First-principles data

- Ru substituting for Al at the (211) twin boundary in θ-CuAl$_{2}$, 1 solute atom per 0.74 nm²: RPBE (remark: not checked against measurements) segregation energy at the most stable site, relative to a substitutional site in bulk CuAl$_{2}$ (negative = favorable segregation) -1.05 eV